Calculated properties

When the reaction O-Sb(OEt)2* + H2O + H2O → O-Sb(OH)(OEt)* + EtOH + H2O (co-reactant's ligand exchange; following O-H* + Sb(OEt)3 → O-Sb(OEt)2* + EtOH; the grafted Sb is bonded to one O of the surface) on α-cristobalite SiO2(101) with 4.9 single silanols per nm² (1.63 nm² cell) is calculated with r²SCAN+rVV10, the TS bond distance H-O, shorter of the two bonds formed in the reaction is 1.08 Å, the distance between H and O at the transition state, the longer of two bonds the reaction forms is 1.22 Å, the R(Sb-O) in the transition-state geometry, new bond is 2.19 Å, the transition-state interatomic distance of the O–H bond broken in the reaction, smaller of two values is 1.20 Å, the transition-state interatomic distance of the O–H bond broken in the reaction, larger of two values is 1.37 Å and the transition-state interatomic distance of the Sb–O bond broken in the reaction is 2.09 Å.